Crystal & Symmetry & Theory & Volume [Å³/atom] \\
\hline
MgPtZn & #216 & DFT-PBEsol & 18.3 \\
KAuCl2 & P63/mmc & DFT-PBEsol & 37.5 \\
Mg2CdHgTeSe3 & #1 & DFT (r2SCAN) & 29.3 \\
Ba2SeS3 & #1 & DFT-PBEsol & 29.2 \\